WMoN2 in P3m1, (11-20) surface, 4.4 Å film; PBE; WF: 3.60 eV
orthorhombic Hg2K(100) surface in No. 74, 10.2 Å slab; PBEsol; WF: 3.00 eV
orthorhombic TiSi(010) surface in No. 65, 10.3 Å slab; r2SCAN; WF: 3.65 eV
tetragonal NbZrHfN3(110) surface in No. 107, 4.5 Å slab; PW91; WF: 2.29 eV
HfGe2, (001) film, about 9 Å thick, with Lu for the outermost Hf; PBE; WF: 3.55 eV
C54-TiSi2(001) surface, 10.7 Å slab; PBE; WF: 3.68 eV [measured: TiSi2 (Fddd): work function = 3.95 eV]
orthorhombic NiPtGeSi(010) surface in No. 26, 6.0 Å slab; PBEsol; WF: 4.90 eV
orthorhombic MoHfSi(100) surface in No. 62, 10.4 Å slab; r2SCAN; WF: 3.31 eV
AlTi2C MAX phase(10-10) surface in No. 194, 13.3 Å slab; PBEsol; WF: 3.20 eV
trigonal TiSSe in No. 156, 2D slab, number of layers: 5; PBEsol (remark: doubtful); WF: 5.49 eV
tetragonal Sb2POCl(100) surface in No. 129, 5.8 Å slab; PBEsol; WF: 4.36 eV
WTa, (100) thin film, with a thickness of about 10 Å; RPBE; WF: 3.87 eV
hexagonal PbPt(11-20) surface, 6.5 Å slab; PBE; WF: 4.19 eV
Hg2Th, (11-20) thin film, with a thickness of about 7 Å; rev-vdW-DF2; WF: 4.32 eV
orthorhombic GaAu(001) surface in No. 62, 6.5 Å slab; PBE+D4; WF: 3.99 eV
NbScN2Br2, C_N (site 2 of 2) in a sheet, C doping level: 25%; HSEsol (remark: doubtful); WF: 7.34 eV
SrPd2Ge2 in I4/mmm, (100) surface, 8.7 Å film; optB88-vdW; WF: 3.96 eV
cubic In(111) surface in No. 229, 14.3 Å slab; PBEsol; WF: 4.04 eV [measured: In (I4/mmm): work function = 4.1 eV (approximate)]
rhombohedral Zr2CN(11-20) surface in No. 166, 4.9 Å slab; PBEsol; WF: 3.38 eV
orthorhombic Ni2GeSi(100) surface in No. 31, 6.8 Å slab; AM05; WF: 4.38 eV
TaN, (10-10) thin film, ~8 Å thick, outermost Ta replaced by Nb; PBE; WF: 3.61 eV
cubic NiNbSi(110) surface in No. 216, 6.0 Å slab; WC; WF: 4.37 eV
Zr2SiGe in Pmn21, (100) surface, 5.7 Å film; PBE; WF: 3.71 eV
Pd2Ni3 in C2/m, (100) surface, 11.2 Å film; PBE; WF: 4.85 eV
Ga2Ca, (10-10) thin film, with a thickness of about 8 Å; PBEsol; WF: 4.54 eV
rhombohedral GeBi2SeTe3 in No. 160, 2D slab, 1-layer; rev-vdW-DF2 (remark: doubtful); WF: 5.03 eV
hexagonal TiSe(10-10) surface in No. 194, 8.7 Å slab; PBEsol; WF: 3.90 eV
MoPt2-type Pt2V(010) surface in No. 71, 9.6 Å slab; r2SCAN; WF: 4.80 eV
Zr2TiSe6 in C2/m, sheet, 2 layers; LDA; WF: 5.64 eV
PtPd in I41/amd, (110) surface, 7.0 Å film; rev-vdW-DF2; WF: 5.11 eV
HfCoNiSi2 in C2/m, (010) surface, 5.5 Å film; r2SCAN; WF: 4.65 eV
orthorhombic SnWTe4(110) surface in No. 74, 5.6 Å slab; PBEsol; WF: 4.79 eV